Computed values

diamond(100)-(2×1), with one H on each dimer atom, etch step H2O2(g) → H2O (near the surface, with no covalent bond to it) + O (on a further C and a further H), with the surface's C-H parted (the first reaction of H2O2 near the C-C dimer bond of (*C)2(*CH)CH), 1.01 nm² cell by rev-vdW-DF2//r²SCAN+rVV10 (remark: r2SCAN+rVV10 missed its lab check on barriers; another bond may react more easily; its electronic state is in doubt) => activation barrier (from the adsorbed state) 1.22 eV, transition-state energy (relative to the separated reactants) 1.07 eV, reverse barrier 4.04 eV, overall barrier (largest rise from any state to a later one) 1.22 eV
a-GeSe$_{2}$, reaction Se-Se + CH3OH → Se-OCH3 + H-Se of one molecule with one Se-Se bond, at one 2.38 Å bond picked for a low transition state, with the attacked Se bonded to 1 Ge and 1 Se, and the leaving Se to 1 Ge and 1 Se at an angle of 96° to the bond by r²SCAN on r²SCAN+rVV10 geometries (remark: barely checked against measurements; a learned potential made the glass; probably about 0.2 eV too low, to judge by coupled cluster on molecules; a higher saddle may lie on the way) => activation barrier (from the molecule's lowest state beside the bond) 2.04 eV
clean InAs(001)-β2(2×4), reaction Si2H6(g) → SiH3* + SiH3* (dissociative adsorption; SiH3 goes to the In atom and SiH3 to the As atom) at a threefold atom at the trench's edge and the dimer atom that it bears (bare In and bare As), 2.96 nm² cell by HSE06-D3(BJ)//r²SCAN+rVV10 (remark: r2SCAN+rVV10 missed its lab check on barriers) => activation barrier (from the adsorbed state) 1.55 eV, transition-state energy (relative to the separated reactants) 0.75 eV, overall barrier (largest rise from any state to a later one) 1.55 eV
amorphous AlOF, ligand transfer F* + SOCl2 → Cl* + SOFCl, which hands Cl to a top Al atom (originally bonded to 4 F and 2 O), 1.39 nm² cell by rev-vdW-DF2//r²SCAN+rVV10 (remark: r2SCAN+rVV10 missed its lab check on barriers; a higher saddle may lie on the way; a lower path may exist; one site of one small amorphous model; the barrier may be largely the molecule's release from another site; the starting site has a lower form) => activation barrier (from the adsorbed state) 1.26 eV, transition-state energy (relative to the separated reactants) 0.53 eV, reverse barrier (from an intermediate) 0.03 eV
GaN(0001), with OH on three in four of the top Ga atoms and H2O on the rest, reaction O-H* + ZnEt2 → O-ZnEt* + C2H6 (first ligand exchange), 1.05 nm² cell by r²SCAN+rVV10 (remark: this method missed its lab check on barriers; a higher saddle may lie on the way; other bonds change too; the polar slab has an unscreened field; the saddle covers only a later part of the step) => activation barrier (from the start of the path) 0.06 eV, transition-state energy (relative to the separated reactants) -2.45 eV, overall barrier (largest rise from any state to a later one, desorption included) 0.24 eV
MgF2(110), ligand transfer F* + TiCl4 → Cl* + TiFCl3, which hands Cl to a top Mg atom (originally bonded to 5 F), 1.58 nm² cell by rev-vdW-DF2//r²SCAN+rVV10 (remark: r2SCAN+rVV10 missed its lab check on barriers; no saddle was found; the ligand ends on another atom) => activation barrier (from the adsorbed state) 1.29 eV
(0001)-oriented LaF$_{3}$ surface, ligand transfer F* + Zn(acac)2 → acac* + ZnF(acac), which hands acac to a top La atom (originally bonded to 9 F), 1.33 nm² cell by r²SCAN+rVV10 (remark: this method missed its lab check on barriers; a higher saddle may lie on the way; a lower path may exist) => activation barrier (from the adsorbed state) 1.04 eV, transition-state energy (relative to the separated reactants) -0.96 eV, reverse barrier (from the adsorbed products) 0.19 eV, overall barrier (largest rise from any state to a later one, desorption included) 2.74 eV
otherwise H-passivated Si(001)-2×1 surface, reaction Si(SiH3)4(g) → Si(SiH3)3* + SiH3* (dissociative adsorption) at neighbouring atoms of two dimers in one row (bare Si and bare Si), 2.36 nm² cell by rev-vdW-DF2//r²SCAN+rVV10 (remark: r2SCAN+rVV10 missed its lab check on barriers; a lower path may exist) => activation barrier (from the adsorbed state) 0.47 eV, transition-state energy (relative to the separated reactants) -0.21 eV, reverse barrier 2.62 eV, overall barrier (largest rise from any state to a later one) 0.47 eV
Ge(110), with one H on each top Ge atom, etch step (*Ge)(*GeH)2Ge(OH) + HF(g) → (*Ge)(*GeH)GeF(OH) + *GeH2 (HF breaking the Ge-Ge chain bond), 1.36 nm² cell by RPBE//r²SCAN+rVV10 (remark: r2SCAN+rVV10 missed its lab check on barriers) => activation barrier (from the adsorbed state) 2.18 eV, transition-state energy (relative to the separated reactants) 1.87 eV, reverse barrier 0.86 eV
α-cristobalite SiO$_{2}$(101) with a single-silanol surface concentration of 4.9 × 10¹⁴ cm⁻², reaction O-GaEt2* + H → O-GaEt(CH2CH2)* + H2 (hydrogen abstraction by a radical; following O-H* + GaEt3 → O-GaEt2* + C2H6; the grafted Ga is bonded to one O and one OH of the surface), 1.63 nm² cell by r²SCAN+rVV10 (remark: not checked against measurements) => activation barrier (from the adsorbed state) 0.10 eV, transition-state energy (relative to the separated reactants) 0.07 eV, reverse barrier (from the adsorbed products) 0.49 eV, overall barrier (largest rise from any state to a later one, desorption included) 0.10 eV
adsorbate-free AlN(10$\bar{1}$0), reaction Si2H6(g) → SiH3* + SiH3* (dissociative adsorption; SiH3 goes to the N atom and SiH3 to the Al atom) at two bonded surface atoms (bare Al and bare N), 1.23 nm² cell by rev-vdW-DF2//r²SCAN+rVV10 (remark: r2SCAN+rVV10 missed its lab check on barriers; a higher saddle may lie on the way; other bonds change too) => activation barrier (from the start of the path) 0.10 eV, transition-state energy (relative to the separated reactants) -1.93 eV, reverse barrier 0.70 eV
hydroxylated monoclinic ZrO$_{2}$($\bar{1}$11) surface bearing 4.5 bridging OH per nm², reaction O-H* + AlMe2(OiPr) → O-AlMe(OiPr)* + CH4 (first ligand exchange), 1.33 nm² cell by rev-vdW-DF2//r²SCAN+rVV10 (remark: r2SCAN+rVV10 missed its lab check on barriers) => activation barrier (from the adsorbed state) 0.61 eV, transition-state energy (relative to the separated reactants) -2.14 eV, reverse barrier (from the adsorbed products) 1.67 eV
otherwise clean AlSb(110), reaction H* + H* → H2(g) (recombinative desorption) at two bonded surface atoms (Al-H and Sb-H), 1.61 nm² cell by ωB97M-V//r²SCAN+rVV10 (remark: r2SCAN+rVV10 missed its lab check on barriers) => activation barrier 1.28 eV, reverse barrier (from the adsorbed products) 1.22 eV
hydroxylated anatase TiO$_{2}$(001), OH_t density = 4.7 nm⁻² (t = terminal), reaction O-H* + Ti(NEt2)4 → O-Ti(NEt2)3* + HNEt2 (first ligand exchange), 1.28 nm² cell by r²SCAN+rVV10 (remark: this method missed its lab check on barriers; a barrierless path may exist; a higher saddle may lie on the way; a lower path may exist; crowded by its periodic images; no saddle was found) => activation barrier (from the start of the path) 0.50 eV, overall barrier (largest rise from any state to a later one, desorption included) 0.50 eV
(0001)-oriented α-Al$_{2}$O$_{3}$ with a hydroxylated surface containing 15.3 bridged OH groups/nm², etch step *Al + *OH + HF(g) + HF(g) → *Al-F + HF(g) + H2O(g) (HF turning OH into H2O, with a second HF as the proton's relay), 1.37 nm² cell by RPBE//r²SCAN+rVV10 (remark: not checked against measurements; a barrierless path may exist; a higher saddle may lie on the way; a lower path may exist; a surface atom is also pulled from its site; the saddle covers only a later part of the step) => activation barrier (from the adsorbed state) 1.80 eV, transition-state energy (relative to the separated reactants) 0.81 eV
hydroxylated (010) surface of β-Ga$_{2}$O$_{3}$ with terminal and bridging OH densities of 5.8 and 5.8 nm⁻², respectively, reaction O-H* + Ga(NMe2)3 → O-Ga(NMe2)2* + HNMe2 (first ligand exchange), 1.37 nm² cell by rev-vdW-DF2//r²SCAN+rVV10 (remark: r2SCAN+rVV10 missed its lab check on barriers; a higher saddle may lie on the way; the saddle covers only a later part of the step) => activation barrier (from the start of the path) 0.37 eV, transition-state energy (relative to the separated reactants) -1.32 eV, overall barrier (largest rise from any state to a later one, desorption included) 0.37 eV
H-covered InP(001)-2×2, reaction GaCl3(g) + H* → GaCl2* + HCl(g) (exchange with a surface group; the molecule's Cl atom bonds to the surface group's H atom, and the rest of the molecule stays on the surface) at a surface P atom, one H on each dimer, 1.39 nm² cell by HSE06-D3(BJ)//r²SCAN+rVV10 (remark: not checked against measurements; the saddle may be that of another motion) => activation barrier (from the adsorbed state) 1.89 eV, transition-state energy (relative to the separated reactants) -0.20 eV, reverse barrier (from the adsorbed products) 0.10 eV, overall barrier (largest rise from any state to a later one, desorption included) 2.21 eV
a-La$_{2}$Hf$_{2}$O$_{7}$, reaction La-O + NH3 → La-NH2 + H-O of one molecule with one La-O bond, at the bond with the lowest transition state found by PBE0-D3(BJ) on r²SCAN+rVV10 geometries (remark: barely checked against measurements; a learned potential made the glass; probably about 0.2 eV too low, to judge by coupled cluster on molecules; the search is unsure in glasses with a metal) => activation barrier (from the molecule's lowest state beside the bond) 0.16 eV
β-Si$_{3}$N$_{4}$(0001) (NH$_{2}$: 6.0 nm⁻², NH: 6.0 nm⁻²), etch step (*N)2(*NH)SiBr + HF(g) → (*N)2(*NH)SiF + HBr(g) (HF replacing Br), 1.50 nm² cell by rev-vdW-DF2//r²SCAN+rVV10 (remark: r2SCAN+rVV10 missed its lab check on barriers) => activation barrier (from the adsorbed state) 1.49 eV
clean ($\bar{1}$11) facet of monoclinic HfO$_{2}$, reaction WF6 → WF5* + F* (dissociative adsorption), 1.31 nm² cell by rev-vdW-DF2//r²SCAN+rVV10 (remark: r2SCAN+rVV10 missed its lab check on barriers) => activation barrier (from the adsorbed state) 0.25 eV, transition-state energy (relative to the separated reactants) -1.86 eV, reverse barrier 0.37 eV
bare wurtzite ZnO(10-10), reaction ZnEt2 → ZnEt* + Et* (dissociative adsorption), 1.34 nm² cell by r²SCAN+rVV10 (remark: this method missed its lab check on barriers; a lower path may exist) => activation barrier (from the adsorbed state) 0.03 eV, transition-state energy (relative to the separated reactants) -1.78 eV, overall barrier (largest rise from any state to a later one) 0.12 eV
a-GeO$_{2}$, reaction Ge-O + HBr → Ge-Br + H-O of one molecule with one Ge-O bond, at the bond with the lowest transition state found by PBE0-D3(BJ) on r²SCAN+rVV10 geometries (remark: barely checked against measurements; a learned potential made the glass; probably about 0.2 eV too low, to judge by coupled cluster on molecules; the attacked bond doesn't fully break; a higher saddle may lie on the way) => activation barrier (from the molecule's lowest state beside the bond) 0.21 eV
otherwise clean GaAs(001) c(4×4)α, reaction Cl* + H* → HCl(g) (recombinative desorption) at the two atoms of one dimer (Ga-Cl and As-H), the dimer is the middle one of its block, 1.28 nm² cell by HSE06-D3(BJ)//r²SCAN+rVV10 (remark: r2SCAN+rVV10 missed its lab check on barriers) => activation barrier 1.14 eV, reverse barrier (from the adsorbed products) 0.32 eV, overall barrier (largest rise from any state to a later one, desorption included) 1.15 eV
Co(0001) with 1.2 F per nm² on its terrace, etch step *CoF + *F → CoF2(g) (the Co is an adatom, and takes F from the terrace), 0.84 nm² cell by r²SCAN+rVV10 (remark: not checked against measurements) => activation barrier (from the start of the path) 0.48 eV
Si0.5Ge0.5(100)-(2×1), with one H on each dimer atom, etch step (*Ge)2(*SiH)Ge• + CH3F(g) → (*Ge)2(*SiH)GeF + CH3(g) (the dangling bond taking F from CH3F), 1.22 nm² cell by HSE06-D3(BJ)//r²SCAN+rVV10 with a ωB97M-V cluster correction (remark: r2SCAN+rVV10 missed its lab check on barriers; one random arrangement of the alloy; semilocal DFT tends to lower or remove radicals' barriers) => activation barrier (from the adsorbed state) 1.43 eV, transition-state energy (relative to the separated reactants) 1.22 eV, reverse barrier (from the adsorbed products) 1.29 eV, overall barrier (largest rise from any state to a later one, desorption included) 1.43 eV
a-Si:H supercell of composition H$_{12}$Si$_{108}$ (hydrogen atomic fraction 10%), reaction Si-H + HBr → Si-Br + H2 of one molecule with one Si-H bond, mean over 2 typical bonds by r²SCAN on r²SCAN+rVV10 geometries (remark: barely checked against measurements; a learned potential made the glass; probably about 0.2 eV too low, to judge by coupled cluster on molecules; the molecule may have easier ways to react) => activation barrier (from the molecule's lowest state beside the bond) 0.13 eV
a-InGaZnO$_{4}$, reaction In-O + NH3 → In-NH2 + H-O of one molecule with one In-O bond, at one 2.13 Å bond picked as typical, with the attacked In bonded to 5 O, and the leaving O to 1 Ga, 2 Zn and 1 In at angles of 110°, 114° and 116° to the bond by PBE0-D3(BJ) on r²SCAN+rVV10 geometries (remark: barely checked against measurements; a learned potential made the glass; other bonds change too; probably about 0.2 eV too low, to judge by coupled cluster on molecules; the search is unsure in glasses with a metal; includes the molecule's move from another atom, where it may react more easily) => activation barrier (from the molecule's lowest state beside the bond) 1.93 eV
2×1 reconstruction of the clean Si(001) surface, reaction SiH2Cl2(g) → SiHCl2* + H* (dissociative adsorption; SiHCl2 goes to the Sb atom and H to the Si atom) at the two atoms of one dimer (bare Si and bare Sb), 2.36 nm² cell by HSE06-D3(BJ)//r²SCAN+rVV10 (remark: r2SCAN+rVV10 missed its lab check on barriers; a bare dimer is flat rather than buckled in some state; a lower path may exist; the saddle covers only part of the step) => activation barrier (from the adsorbed state) 0.36 eV, transition-state energy (relative to the separated reactants) -0.30 eV
clean Ti(0001), reaction SiH4 → SiH3* + H* (dissociative adsorption), 1.19 nm² cell by r²SCAN+rVV10 (remark: this method missed its lab check on barriers; no saddle was found; r2SCAN+rVV10's magnetism here may be an artefact) => activation barrier (from the start of the path) 0.00 eV
4H-SiC(0001):OH, one OH group per outermost Si, reaction O-H* + Si2Cl6 → O-Si(SiCl3)Cl2* + HCl (first ligand exchange; SiCl3 = trichlorosilyl), 0.98 nm² cell by r²SCAN+rVV10 (remark: this method missed its lab check on barriers; on the hexagonally stacked one of this polytype's two terraces) => activation barrier (from the adsorbed state) 1.76 eV, transition-state energy (relative to the separated reactants) 1.23 eV, reverse barrier (from the adsorbed products) 1.64 eV, overall barrier (largest rise from any state to a later one, desorption included) 1.76 eV
otherwise bare InN(10$\bar{1}$0), reaction SiH3* → SiH2* + H* (decomposition of an adsorbed fragment; the group's H moves to a surface N atom that is two bonds from its site, and its Si atom bonds to a surface In atom that is three or more bonds from its site) at two bonded surface atoms (In-H and N-SiH3), 1.61 nm² cell by HSE06-D3(BJ)//r²SCAN+rVV10 (remark: r2SCAN+rVV10 missed its lab check on barriers) => activation barrier 1.23 eV
beta-ZrF$_{4}$ ($\bar{1}$11), ligand transfer F* + Zn(C2H5)2 → C2H5* + ZnF(C2H5), which hands C2H5 to a top Zr atom (originally bonded to 6 F), 1.80 nm² cell by HSE06-D3(BJ)//r²SCAN+rVV10 (remark: r2SCAN+rVV10 missed its lab check on barriers; a lower path may exist) => activation barrier (from the adsorbed state) 0.41 eV, transition-state energy (relative to the separated reactants) -0.28 eV, reverse barrier (from the adsorbed products) 0.09 eV